{"formula": "D022 HfAl3", "sg": "I4/mmm, no. 139", "xc": "isotropic Eliashberg theory in PBEsol", "superconducting transition temperature from isotropic Eliashberg theory [K]": 0.0}
{"formula": "Cu1 In2", "sg": "Fm-3m, no. 225", "xc": "isotropic Eliashberg theory in PBEsol", "superconducting transition temperature from isotropic Eliashberg theory [K]": 0.0}
{"formula": "La3Ga", "sg": "Pm-3m", "observed": "superconducting temperature = 5.84 K (Cu3Au type)", "xc": "isotropic Eliashberg theory in PBEsol", "superconducting transition temperature from isotropic Eliashberg theory [K]": 11.6}
{"formula": "A15 Nb3Te", "observed": "superconducting temperature = 2.5 K (A15)", "xc": "isotropic Eliashberg theory in PBEsol", "superconducting transition temperature from isotropic Eliashberg theory [K]": 2.8}
{"formula": "delta′-NbN", "sg": "P63/mmc", "observed": "NbN (phase not stated): superconducting temperature = 16 K", "xc": "isotropic Eliashberg theory in PBEsol", "superconducting transition temperature from isotropic Eliashberg theory [K]": 0.0}
{"formula": "Al2 Ca1 La1 Si2", "sg": "P-6m2, no. 187", "xc": "isotropic Eliashberg theory in PBEsol", "superconducting transition temperature from isotropic Eliashberg theory [K]": 4.3}
{"formula": "LaRe2Si2", "sg": "Imma", "xc": "isotropic Eliashberg theory in r²SCAN", "superconducting transition temperature from isotropic Eliashberg theory [K]": 0.0}
{"formula": "Na1 Sb2 Sn2", "sg": "R-3m, no. 166", "xc": "isotropic Eliashberg theory in PBEsol", "superconducting transition temperature from isotropic Eliashberg theory [K]": 3.6}
{"formula": "Ga1 Ge3 Li4", "sg": "P4/mmm, no. 123", "xc": "isotropic Eliashberg theory in PBEsol", "superconducting transition temperature from isotropic Eliashberg theory [K]": 3.1}
{"formula": "Rh3TlSn2", "sg": "P6/mmm", "xc": "isotropic Eliashberg theory in PBEsol", "superconducting transition temperature from isotropic Eliashberg theory [K]": 0.0}
{"formula": "ZnAl2", "sg": "P-3m1", "xc": "isotropic Eliashberg theory in PBEsol", "superconducting transition temperature from isotropic Eliashberg theory [K]": 1.5}
{"formula": "Ca1 P2 Ru2", "sg": "I4/mmm, no. 139", "xc": "isotropic Eliashberg theory in PBEsol", "superconducting transition temperature from isotropic Eliashberg theory [K]": 0.0}